* 4H-SiC, Be-on-Si substitution adjacent to a P-on-Si substitution, 4H polytype, charge 0, spin 1/2, on the hexagonal site of Si and the quasi-cubic site of Si, about C1 symmetry, nucleus: Si with 4 C at 1.86 to 1.90 Å, 1.86 Å from the atom with the most spin, the 3rd highest in isotropic coupling's size of 3 such: hybrid DFT (HSE06) (remark: the isotropic part lacks core polarization) ²⁹Si isotropic hf coupling (A<sub>xx</sub> + A<sub>yy</sub> + A<sub>zz</sub>)/3 25.3 MHz, silicon-29 dipolar hyperfine coupling constant (A∥ − A<sub>iso</sub>)/2 0.50 MHz